With r2SCAN with HSE06 band edges, we obtain for interstitial Tl in TlVO(SO4)2 in P212121 (in the growth that favours it most) (remark: further charges may be stable) a formation energy with Fermi level in mid gap of -0.03 eV.